Calculated properties

We ran LAK on r²SCAN geometries on cubic ZnS (F-43m) doped with In on 3.12% of the Zn sites (8.0×10²⁰ cm⁻³) (periodic array of neutral dopants, at the undoped r2SCAN lattice, no spin-orbit coupling) (remark: not checked against measurements) and found that its mean energy of the minority-spin In s level in the conduction band (above the valence band edge) is 3.51 eV, its bottom of the minority-spin In s level in the conduction band (above the valence band edge) is 3.33 eV, its top of the minority-spin In s level in the conduction band (above the valence band edge) is 3.70 eV, its filling of the minority-spin In s level in the conduction band is 0.0 % and its share on In of the minority-spin In s level in the conduction band is 44 %.